DFT results

At the r²SCAN level, NiMg₂Sc in Cmcm, #63 shows a crystallographic density D_x of 3.33 g cm⁻³, a decomposition energy ΔE_d (compound minus competing phases) of 66 meV/atom, a crystal binding energy relative to isolated atoms of 3.20 eV/atom and a total density of states (TDOS) at E_F of 0.69 per eV per atom.